According to r2SCAN on r2SCAN+rVV10 geometries, a C atom (bonded to H and 2 C) of gaseous hexafluoroacetylacetone (enol) (Hhfac) (isolated molecule) has a net Bader charge of the carbon atom in the ground state of 0.09 e and a q_Bader(C) with the core hole (hole charge included) of -1.26 e.